[AM05] CdHg₃STe₃ in Amm2, +1.6% (001) biaxial strain: energy relative to the unstrained structure = 1.881 meV/atom, mean in-plane normal stress in the tension-positive convention = 0.556 GPa